* reaction Sc(MeCp)* + H* → Sc* + MeCpH* on Al/Sc-terminated Al3Sc(111), MeCpH: 1-methylcyclopentadiene: rev-vdW-DF2 (remark: this method puts whole depositions too far uphill) reaction energy with each species adsorbed separately 2.10 eV
* amorphous SiO2 with a methylated surface, used as a model of SiOCH, having 2.8 Si-CH3 and 1.4 OH per square nanometer, H2O adsorbed on a full inhibitor layer of acetic acid (bound by AcOH + OH* → C2H3O2* + H2O; 0.7 per nm²), supercell area of 1.45 nm²: HSE06-D3(BJ)//r²SCAN+rVV10 (remark: r2SCAN+rVV10 missed its lab check on layers' densities and losses; one patch of a glass that a learned potential made; the slab may have a lower form) molecular E_ads, negative for exothermic adsorption -0.50 eV
* cyclo[CH2CH2CH2CH2CH2] adsorbed on Al-terminated γ-TiAl(110): detailed balance with unit sticking on rev-vdW-DF2 (remark: this method missed its lab check on binding energies) log10 of the rate constant for desorption in s⁻¹ at 200 °C 12.1, log10 of the rate constant for desorption in s⁻¹ at 300 °C 12.6, log10 of the rate constant for desorption in s⁻¹ at 400 °C 12.9
* HfO2 (space group Pca21), N on O's site, in its lowest form at each charge: HSE06 (remark: the supercell may bias an open shell's anisotropy; not checked against measurements) lowest principal value of the force dipole tensor at defect charge q = 0 (positive when it dilates the crystal) -0.4 eV, intermediate principal elastic dipole component, charge 0 (sign convention: positive = expansive) 3.7 eV, maximum eigenvalue of the elastic dipole tensor Pij for q = 0 (positive = expansive) 4.5 eV
* tetragonal (P42/nmc) ZrO2 with Sr on 6.25% of the cation sites and compensating vacancies on 3.12% of the O sites, stress-free, one quasi-random Zr30Sr2O62 cell: PBEsol (remark: the same calculation in r2SCAN+rVV10 missed its lab check) energy relative to the polar orthorhombic Pca2_1 phase -14.3 meV per formula unit
* Si (space group #227), (111) cleavage through a layer of substitutional Be on Si sites, 1 Be per 4 primitive in-plane unit cells (planar density 1.95 × 10¹⁴ cm⁻²), electrically neutral cell, fracture plane between layers initially 2.36 Å apart: PBEsol on rescaled r²SCAN geometries (remark: not checked against measurements; may depend on the slab's thickness; less certain, as the guest may lift the face's reconstruction) change in relaxed work of separation per Be atom (bulk-to-surface segregation energy, negative if embrittling) -1.62 eV, relative change in relaxed work of separation with respect to the pure crystal -17.9 %, relaxed cleavage energy (sum over both faces) 2.33 J/m²
* fluorinated m-ZrO2(-111) with 18.0 F/nm², with surface reconstruction, 1.33 nm² surface cell: r²SCAN+rVV10 (remark: the surface has many rebuilt forms, and lower ones may exist; the surface is metastable, as it has a lower form) VBM position of the slab on the absolute vacuum scale -9.77 eV, LUMO level of the slab relative to vacuum -5.14 eV
* indium zinc oxide (amorphous, 1 In per 3 Zn), In atom (bonded to 5 O; to 6 O without the defect; 2.42 Å from the defect) at an O vacancy holding one H (charge +1; as H on metal; the missing O was bonded to 1 In and 3 Zn; nearest metals Zn at 2.0 Å, Zn at 2.0 Å, In at 2.4 Å, Zn at 2.4 Å and Zn at 3.2 Å): r2SCAN (remark: not checked against measurements; a learned potential made the glass; without the cell's charged background, about 0.2 eV higher per unit of positive charge; with the core hole its sign may differ) ΔEB(In 1s, initial state) with respect to the pristine-film In average 0.62 eV, In 1s binding energy shift in the initial-state approximation, relative to the same atom without the defect 0.29 eV
* C (space group Fd-3m), interstitial Co: HSE06 (remark: a lower state may be missing; less sure for a partly filled d or f shell; the host's gap may be too narrow; this method missed its lab check) (0/+) level relative to the valence band maximum 1.91 eV, (0/+) level's depth below the conduction band minimum 3.39 eV, (-/0) level relative to the valence band maximum 2.95 eV, (-/0) level's depth below the conduction band minimum 2.35 eV
* α-AlF3(01-12) with one added AlF3 unit, reaction Al(C2H5)3* → Al(C2H5)3(g) at the added Al atom (originally bonded to 5 F), 1.92 nm² cell: RPBE//r²SCAN+rVV10 (remark: not checked against measurements; a state may be metastable) desorption energy of the volatile etch product 0.38 eV
* amorphous phase of InGaZnO4 (270 K/ps quench), O atom (bonded to 3 Ga; 2.79 Å from the defect) at an O vacancy holding one H (charge -1; as H on metal; the missing O was bonded to 1 In, 1 Ga and 2 Zn; nearest metals Ga at 1.9 Å, Zn at 2.4 Å, Zn at 2.5 Å, In at 2.9 Å and Ga at 3.4 Å): r2SCAN (remark: such values missed their lab check; a learned potential made the glass; it may ionize in a larger cell; metals trap two of the electrons, and in HSE06 such forms are almost never as stable as charge +1) C_Q (e²qQ/h) of ¹⁷O 5.17 MHz, asymmetry ηQ of the quadrupole coupling tensor 0.45
* bare anatase TiO2(101) surface, etch step *TiF + HF(g) → *TiF-F + H (on 1 O) (HF splitting its H-F bond; once the site has reacted with 1 HF), cell area 1.16 nm²: transition-state theory on rev-vdW-DF2//r²SCAN+rVV10 (remark: not checked against measurements) log10 r (r in s⁻¹ per free site) from the gas phase at 1 Torr, 250 °C 0.4, log10 r (r in s⁻¹ per free site) from the gas phase at 1 Torr, 600 °C 1.2, log10 of the kinetic constant in s⁻¹ for the adsorbed molecule passing over the barrier at 25 °C -1.3, log10 of the kinetic constant in s⁻¹ for the adsorbed molecule passing over the barrier at 250 °C 4.9, log10 of the kinetic constant in s⁻¹ for the adsorbed molecule passing over the barrier at 600 °C 8.2